| compound | symmetry | system | method | calculated smallest valence-to-conduction band gap at the same k-point [eV] |
|---|---|---|---|---|
| W2Se3Te | No. 31 | - | PBEsol | 0.852 |
| zinc-blende SiGe | - | - | PBEsol | 1.622 |
| RbLaF4 | No. 166 | +1.6% biaxial strain parallel to (0001), zero out-of-plane strain | r2SCAN | 7.432 |
| TiPtSi | No. 216 | - | rSCAN | 2.054 |